1. monoclinic potassium yttrium double tungstate: HSE calculated E$_g$ 5.18 eV; vs experiment: band gap = 4.3 eV (single crystal)
2. Tb$_2$TeSe$_2$ (Immm): HSE (remark: 4f levels left out) calculated E$_g$ 2.04 eV